{"formula": "GdReH4", "sg": "Cmcm, no. 63", "xc": "r2SCAN", "frequency of the highest optical mode at q = 0 neglecting LO–TO splitting [cm⁻¹]": 1880, "minimum optical vibrational frequency [cm⁻¹]": 86, "H vibrational wavenumber (in phase with its own images) [cm⁻¹]": 1230}
{"formula": "KLi2As", "sg": "Pmmn, no. 59", "xc": "r2SCAN", "frequency of the highest optical mode at q = 0 neglecting LO–TO splitting [cm⁻¹]": 449, "position of the strongest Raman peak [cm⁻¹]": 289, "absolute Raman efficiency of the dominant line at wavenumbers greater than 50 cm⁻¹ [10⁻⁹ per cm and steradian]": 1478.7, "total Raman efficiency S_tot for shifts above 50 cm⁻¹ without LO lines [10⁻⁹ per cm and steradian]": 2771.8, "integrated intensity of the dominant Raman line normalised to the sum over all lines above 50 cm⁻¹ (LO lines excluded) [%]": 53}
{"formula": "LaLu5Rh4", "sg": "P4/mmm", "xc": "r2SCAN", "frequency of the highest optical mode at q = 0 neglecting LO–TO splitting [cm⁻¹]": 157, "minimum optical vibrational frequency [cm⁻¹]": 31, "La vibrational wavenumber (in phase with its own images) [cm⁻¹]": 65}
{"formula": "SrRhPb3", "sg": "I4mm, no. 107", "xc": "r2SCAN", "frequency of the highest optical mode at q = 0 neglecting LO–TO splitting [cm⁻¹]": 184, "minimum optical vibrational frequency [cm⁻¹]": 42, "Sr vibrational wavenumber (in phase with its own images) [cm⁻¹]": 76}
{"formula": "Cs2NaRhF6", "sg": "Fm-3m, no. 225", "xc": "r²SCAN+rVV10", "frequency of the highest optical mode at q = 0 neglecting LO–TO splitting [cm⁻¹]": 518, "position of the strongest Raman peak [cm⁻¹]": 218, "absolute Raman efficiency of the dominant line at wavenumbers greater than 50 cm⁻¹ [10⁻⁹ per cm and steradian]": 60.8, "total Raman efficiency S_tot for shifts above 50 cm⁻¹ without LO lines [10⁻⁹ per cm and steradian]": 124.1, "integrated intensity of the dominant Raman line normalised to the sum over all lines above 50 cm⁻¹ (LO lines excluded) [%]": 49}
{"formula": "BaH2SI2", "sg": "Pnma, no. 62", "xc": "r²SCAN+rVV10", "frequency of the highest optical mode at q = 0 neglecting LO–TO splitting [cm⁻¹]": 2633, "phonon frequency ω of the strongest Raman-active mode with 120 < ω < 400 cm⁻¹ [cm⁻¹]": 232, "Raman efficiency of the most intense line between 120 and 400 cm⁻¹ [10⁻⁹ per cm and steradian]": 303.3, "Raman efficiency summed over all non-longitudinal modes between 120 and 400 cm⁻¹ [10⁻⁹ per cm and steradian]": 676.6, "peak area of the strongest Raman mode in the 120–400 cm⁻¹ region normalized to the area of the entire spectrum [%]": 14}
{"formula": "KAl(CN2)2", "sg": "I41/acd, no. 142", "xc": "r2SCAN", "frequency of the highest optical mode at q = 0 neglecting LO–TO splitting [cm⁻¹]": 2295, "Raman efficiency of the most intense line between 120 and 400 cm⁻¹ [10⁻⁹ per cm and steradian]": 76.1, "Raman efficiency summed over all non-longitudinal modes between 120 and 400 cm⁻¹ [10⁻⁹ per cm and steradian]": 260.0, "peak area of the strongest Raman mode in the 120–400 cm⁻¹ region normalized to the area of the entire spectrum [%]": 20}
{"formula": "AlI3", "sg": "P21/c", "xc": "r²SCAN+rVV10", "frequency of the highest optical mode at q = 0 neglecting LO–TO splitting [cm⁻¹]": 408, "phonon frequency ω of the strongest Raman-active mode with 120 < ω < 400 cm⁻¹ [cm⁻¹]": 146, "Raman efficiency of the most intense line between 120 and 400 cm⁻¹ [10⁻⁹ per cm and steradian]": 705.4, "Raman efficiency summed over all non-longitudinal modes between 120 and 400 cm⁻¹ [10⁻⁹ per cm and steradian]": 758.3, "peak area of the strongest Raman mode in the 120–400 cm⁻¹ region normalized to the area of the entire spectrum [%]": 34}
{"formula": "LuTcB4", "sg": "P6/mmm, no. 191", "xc": "r2SCAN", "frequency of the highest optical mode at q = 0 neglecting LO–TO splitting [cm⁻¹]": 710, "minimum optical vibrational frequency [cm⁻¹]": 142, "rms vibrational wavenumber [cm⁻¹]": 434}
{"formula": "PbIBr", "sg": "Pnma, no. 62", "xc": "r²SCAN+rVV10", "frequency of the highest optical mode at q = 0 neglecting LO–TO splitting [cm⁻¹]": 135, "phonon frequency ω of the strongest Raman-active mode with 120 < ω < 400 cm⁻¹ [cm⁻¹]": 125, "Raman efficiency of the most intense line between 120 and 400 cm⁻¹ [10⁻⁹ per cm and steradian]": 834.5, "Raman efficiency summed over all non-longitudinal modes between 120 and 400 cm⁻¹ [10⁻⁹ per cm and steradian]": 948.6, "peak area of the strongest Raman mode in the 120–400 cm⁻¹ region normalized to the area of the entire spectrum [%]": 12}
{"formula": "Ta2MoH2", "sg": "Imm2, no. 44", "xc": "r2SCAN", "frequency of the highest optical mode at q = 0 neglecting LO–TO splitting [cm⁻¹]": 1512, "minimum optical vibrational frequency [cm⁻¹]": 120, "hydrogen vibration frequency with the remaining atoms frozen [cm⁻¹]": 1305}
{"formula": "RbSnCl3", "sg": "P21/m, no. 11", "xc": "r²SCAN+rVV10", "frequency of the highest optical mode at q = 0 neglecting LO–TO splitting [cm⁻¹]": 296, "phonon frequency ω of the strongest Raman-active mode with 120 < ω < 400 cm⁻¹ [cm⁻¹]": 196, "Raman efficiency of the most intense line between 120 and 400 cm⁻¹ [10⁻⁹ per cm and steradian]": 1219.7, "Raman efficiency summed over all non-longitudinal modes between 120 and 400 cm⁻¹ [10⁻⁹ per cm and steradian]": 1616.2, "peak area of the strongest Raman mode in the 120–400 cm⁻¹ region normalized to the area of the entire spectrum [%]": 63}
{"formula": "BaCu2Ga", "sg": "R-3m, no. 166", "xc": "r2SCAN", "frequency of the highest optical mode at q = 0 neglecting LO–TO splitting [cm⁻¹]": 215, "minimum optical vibrational frequency [cm⁻¹]": 51, "Ba vibrational wavenumber (in phase with its own images) [cm⁻¹]": 61}
{"formula": "TiTaH3", "sg": "Cmme, no. 67", "xc": "r2SCAN", "frequency of the highest optical mode at q = 0 neglecting LO–TO splitting [cm⁻¹]": 1495, "minimum optical vibrational frequency [cm⁻¹]": 139, "H vibrational wavenumber (in phase with its own images) [cm⁻¹]": 1323}
{"formula": "CsRbSeO4", "sg": "C2/m, no. 12", "xc": "r2SCAN", "frequency of the highest optical mode at q = 0 neglecting LO–TO splitting [cm⁻¹]": 858, "wavenumber of the most intense infrared absorption band [cm⁻¹]": 855, "strongest IR peak intensity normalized to the sum of all IR intensities [%]": 24, "maximum IR mode intensity [km/mol per formula unit]": 493, "total IR intensity per unit volume [km/mol per Å³]": 14.33}
{"formula": "Bi2ZnTiO6", "sg": "R3, no. 146", "xc": "r2SCAN", "frequency of the highest optical mode at q = 0 neglecting LO–TO splitting [cm⁻¹]": 692, "phonon frequency ω of the strongest Raman-active mode with 120 < ω < 400 cm⁻¹ [cm⁻¹]": 196, "Raman efficiency of the most intense line between 120 and 400 cm⁻¹ [10⁻⁹ per cm and steradian]": 524.2, "Raman efficiency summed over all non-longitudinal modes between 120 and 400 cm⁻¹ [10⁻⁹ per cm and steradian]": 2402.1, "peak area of the strongest Raman mode in the 120–400 cm⁻¹ region normalized to the area of the entire spectrum [%]": 15}
{"formula": "LiBa4Nb3O12", "sg": "R3m, no. 160", "xc": "r2SCAN", "frequency of the highest optical mode at q = 0 neglecting LO–TO splitting [cm⁻¹]": 806, "phonon frequency ω of the strongest Raman-active mode with 120 < ω < 400 cm⁻¹ [cm⁻¹]": 194, "Raman efficiency of the most intense line between 120 and 400 cm⁻¹ [10⁻⁹ per cm and steradian]": 232.7, "Raman efficiency summed over all non-longitudinal modes between 120 and 400 cm⁻¹ [10⁻⁹ per cm and steradian]": 1137.2, "peak area of the strongest Raman mode in the 120–400 cm⁻¹ region normalized to the area of the entire spectrum [%]": 12}
{"formula": "YNi2Sb2", "sg": "P4/nmm, no. 129", "xc": "r2SCAN", "frequency of the highest optical mode at q = 0 neglecting LO–TO splitting [cm⁻¹]": 254, "minimum optical vibrational frequency [cm⁻¹]": -27}
{"formula": "CsRb(N3)2", "sg": "P4/m, no. 83", "xc": "r2SCAN", "frequency of the highest optical mode at q = 0 neglecting LO–TO splitting [cm⁻¹]": 2105, "phonon frequency ω of the strongest Raman-active mode with 120 < ω < 400 cm⁻¹ [cm⁻¹]": 151, "Raman efficiency of the most intense line between 120 and 400 cm⁻¹ [10⁻⁹ per cm and steradian]": 496.3, "Raman efficiency summed over all non-longitudinal modes between 120 and 400 cm⁻¹ [10⁻⁹ per cm and steradian]": 499.7, "peak area of the strongest Raman mode in the 120–400 cm⁻¹ region normalized to the area of the entire spectrum [%]": 36}
{"formula": "TaNiH2", "sg": "Cmcm, no. 63", "xc": "r2SCAN", "frequency of the highest optical mode at q = 0 neglecting LO–TO splitting [cm⁻¹]": 1428, "minimum optical vibrational frequency [cm⁻¹]": 88, "H vibrational wavenumber (in phase with its own images) [cm⁻¹]": 1277}
{"formula": "KBO2", "sg": "R-3c", "xc": "r2SCAN", "frequency of the highest optical mode at q = 0 neglecting LO–TO splitting [cm⁻¹]": 1548, "Raman efficiency of the most intense line between 120 and 400 cm⁻¹ [10⁻⁹ per cm and steradian]": 4.3, "Raman efficiency summed over all non-longitudinal modes between 120 and 400 cm⁻¹ [10⁻⁹ per cm and steradian]": 12.7, "peak area of the strongest Raman mode in the 120–400 cm⁻¹ region normalized to the area of the entire spectrum [%]": 6}
{"formula": "AlOI", "sg": "Pmmn, no. 59", "xc": "r²SCAN+rVV10", "frequency of the highest optical mode at q = 0 neglecting LO–TO splitting [cm⁻¹]": 718}
{"formula": "scheelite-type NaLaMo2O8", "sg": "I-4, no. 82", "xc": "r2SCAN", "frequency of the highest optical mode at q = 0 neglecting LO–TO splitting [cm⁻¹]": 904, "phonon frequency ω of the strongest Raman-active mode with 120 < ω < 400 cm⁻¹ [cm⁻¹]": 318, "Raman efficiency of the most intense line between 120 and 400 cm⁻¹ [10⁻⁹ per cm and steradian]": 187.0, "Raman efficiency summed over all non-longitudinal modes between 120 and 400 cm⁻¹ [10⁻⁹ per cm and steradian]": 609.5, "peak area of the strongest Raman mode in the 120–400 cm⁻¹ region normalized to the area of the entire spectrum [%]": 14}
{"formula": "CsRhSe2", "sg": "R-3m", "xc": "r²SCAN+rVV10", "frequency of the highest optical mode at q = 0 neglecting LO–TO splitting [cm⁻¹]": 231, "position of the strongest Raman peak [cm⁻¹]": 177, "absolute Raman efficiency of the dominant line at wavenumbers greater than 50 cm⁻¹ [10⁻⁹ per cm and steradian]": 7151.4, "total Raman efficiency S_tot for shifts above 50 cm⁻¹ without LO lines [10⁻⁹ per cm and steradian]": 7995.6, "integrated intensity of the dominant Raman line normalised to the sum over all lines above 50 cm⁻¹ (LO lines excluded) [%]": 89}
{"formula": "LaAu2Si2", "sg": "I4/mmm, no. 139", "xc": "r2SCAN", "frequency of the highest optical mode at q = 0 neglecting LO–TO splitting [cm⁻¹]": 285, "minimum optical vibrational frequency [cm⁻¹]": 32, "La vibrational wavenumber (in phase with its own images) [cm⁻¹]": 88}
{"formula": "CsBa2SnS4Cl", "sg": "I4/mcm, no. 140", "xc": "r²SCAN+rVV10", "frequency of the highest optical mode at q = 0 neglecting LO–TO splitting [cm⁻¹]": 384, "phonon frequency ω of the strongest Raman-active mode with 120 < ω < 400 cm⁻¹ [cm⁻¹]": 374, "Raman efficiency of the most intense line between 120 and 400 cm⁻¹ [10⁻⁹ per cm and steradian]": 728.7, "Raman efficiency summed over all non-longitudinal modes between 120 and 400 cm⁻¹ [10⁻⁹ per cm and steradian]": 1238.3, "peak area of the strongest Raman mode in the 120–400 cm⁻¹ region normalized to the area of the entire spectrum [%]": 51}
{"formula": "Rb3PdAuO4", "sg": "Cmcm, no. 63", "xc": "r2SCAN", "frequency of the highest optical mode at q = 0 neglecting LO–TO splitting [cm⁻¹]": 604, "wavenumber of the most intense infrared absorption band [cm⁻¹]": 477, "strongest IR peak intensity normalized to the sum of all IR intensities [%]": 47, "maximum IR mode intensity [km/mol per formula unit]": 1419, "total IR intensity per unit volume [km/mol per Å³]": 16.86}
{"formula": "wurtz-stannite Cu2MgSiS4", "xc": "r2SCAN", "frequency of the highest optical mode at q = 0 neglecting LO–TO splitting [cm⁻¹]": 516, "phonon frequency ω of the strongest Raman-active mode with 120 < ω < 400 cm⁻¹ [cm⁻¹]": 387, "Raman efficiency of the most intense line between 120 and 400 cm⁻¹ [10⁻⁹ per cm and steradian]": 1105.7, "Raman efficiency summed over all non-longitudinal modes between 120 and 400 cm⁻¹ [10⁻⁹ per cm and steradian]": 3123.3, "peak area of the strongest Raman mode in the 120–400 cm⁻¹ region normalized to the area of the entire spectrum [%]": 34}
{"formula": "Sr(IO3)2", "sg": "P-3", "xc": "r²SCAN+rVV10", "frequency of the highest optical mode at q = 0 neglecting LO–TO splitting [cm⁻¹]": 796, "phonon frequency ω of the strongest Raman-active mode with 700 < ω < 1400 cm⁻¹ [cm⁻¹]": 774, "Raman efficiency of the most intense line between 700 and 1400 cm⁻¹ [10⁻⁹ per cm and steradian]": 1127.9, "Raman efficiency summed over all non-longitudinal modes between 700 and 1400 cm⁻¹ [10⁻⁹ per cm and steradian]": 1352.3, "peak area of the strongest Raman mode in the 700–1400 cm⁻¹ region normalized to the area of the entire spectrum [%]": 51}
{"formula": "LiBeBi", "sg": "Pnma, no. 62", "xc": "r²SCAN+rVV10", "frequency of the highest optical mode at q = 0 neglecting LO–TO splitting [cm⁻¹]": 418}
{"formula": "Sr2Zn5Si3", "sg": "P4mm, no. 99", "xc": "r2SCAN", "frequency of the highest optical mode at q = 0 neglecting LO–TO splitting [cm⁻¹]": 365, "minimum optical vibrational frequency [cm⁻¹]": 68, "Sr vibrational wavenumber (in phase with its own images) [cm⁻¹]": 121}
{"formula": "V2H", "sg": "C222, no. 21", "xc": "r2SCAN", "frequency of the highest optical mode at q = 0 neglecting LO–TO splitting [cm⁻¹]": 1547, "minimum optical vibrational frequency [cm⁻¹]": 214, "H vibrational wavenumber (in phase with its own images) [cm⁻¹]": 1340}